Simulation summary

Calculations on the band of the O-H stretch of weakly hydrogen-bonded OH bonded to Hf and Si (one mode per cell) at the reacting site before the step (O)2HfCl2* + H2O → (O)2HfCl(OH)* + HCl (earlier: HfCl4 binds at O-H and loses Cl as HCl, then the grafted group loses Cl as HCl to another O-H) on amorphous SiO2 with 4.1 OH per nm² (1.5 nm² cell) with r2SCAN+rVV10 (remark: such values missed their lab check in r2SCAN+rVV10; one small patch, and a learned potential made the glass; rough for a hydrogen-bonded group) yield an anharmonic frequency (Morse estimate) of 3447 cm-1.